Calculated properties

monoclinic Ga2O3, Bi_Ga by the study of a defect in HSE06 (on r2SCAN's structures) → EC − ED (HSE06) 2.15 eV, HSE06-calculated depth ΔE of the deepest defect level from the closer of Ec and Ev 2.03 eV